First-principles data

Compound & Space group & Case & Functional & Remark & Result \\
\hline
OH-terminated α-cristobalite SiO$_2$(101) with 4.9 single Si-OH groups per nm² & - & band of the rock of CH3 bonded to N (the 2nd highest in wavenumber of 3 such; 2 modes per cell) at the reacting site before the step O-Hf(C5H5)(NMe2)2* → O-HfH(C5H5)(NMe2)* + MeN=CH2 (earlier: HfCp(NMe2)3 binds at O-H and loses NMe2 as HNMe2), computational cell 1.6 nm² in area & DFT-PBEsol & such values missed their lab check in r2SCAN+rVV10 & intensity-weighted band center in the harmonic approximation 1086 cm⁻¹ \\
β-Si$_3$N$_4$(0001) surface terminated with 6.0 NH$_2$ and 6.0 NH per nm² & - & band of the bend of CH bonded to two C and Hf (the 2nd highest in wavenumber of 5 such; 3 modes per cell) at the reacting site after the step N-H* + Hf(MeCp)2Me(OMe) → N-Hf(MeCp)2(OMe)* + CH4, computational cell 1.5 nm² in area & r2SCAN+rVV10 & such values missed their lab check in r2SCAN+rVV10; the product may have lower forms & intensity-weighted band center in the harmonic approximation 1260 cm⁻¹; harmonic freq. (deuterated, H → D) 1045 cm⁻¹ \\
clean Si(001)-(2×1) surface & - & band of the Si-H stretch of SiH bonded to three Si (one mode per cell) at the reacting site after the step GeH4(g) → GeH3* + H* (at neighbouring atoms of two dimers in one row (bare Si and bare Ge)), computational cell 2.4 nm² in area & r2SCAN+rVV10 & the product may have lower forms & ω$_{harm}$ 2147 cm⁻¹; anharmonic frequency (Morse estimate) 2065 cm⁻¹; harmonic freq. (deuterated, H → D) 1543 cm⁻¹ \\
HfO2 & Pca21 & Al on Hf's site next to interstitial H, charge -2, C1 symmetry, local vibrational mode: the 3rd highest of 3 & HSE06 at r2SCAN's lattice & - & harmonic vibrational frequency (96-site supercell, single k-point) 1135 cm⁻¹ \\